Calculated properties

thermal ALD of MoSi2 on Si-terminated hexagonal MoSi2(10-11) from Mo(C6H6)2, then SiH4, doses: 10 Pa for 2 s then 100 Pa for 10 s, with 5 s purges by a mean-field microkinetic model on r2SCAN+rVV10//rev-vdW-DF2 (worse than guessing on published processes) (remark: this model missed its lab check; the model has no sink for the precursor's carbon, so any that stays limits growth; no growth of MoSi2; that may be false, as this functional puts deposition too far uphill; the lack of growth may be false, as a ligand can't leave in the model) => net Mo GPC at 100 °C 0.00 atoms/nm², net Si GPC at 100 °C 0.00 atoms/nm²
thermal ALD, film: Mo5Si3, starting surface: Mo5Si3(110), Si-terminated, pulse sequence: MoI4, SiHCl3, H2, doses: 10 Pa for 2 s then 100 Pa for 10 s then 100 Pa for 10 s, with 5 s purges by a mean-field microkinetic model on RPBE//rev-vdW-DF2 (worse than guessing on published processes) (remark: this model missed its lab check; growth from the precursor alone may be false; some by-products' volatility is assumed; no growth of Mo5Si3; that may be false, as this functional puts deposition too far uphill) => net Mo GPC at 100 °C 0.00 atoms/nm², net Si GPC at 100 °C 0.00 atoms/nm², net Mo GPC at 200 °C 0.00 atoms/nm², net Si GPC at 200 °C 0.00 atoms/nm², net Mo GPC at 300 °C 0.019 atoms/nm², net Si GPC at 300 °C 0.00 atoms/nm²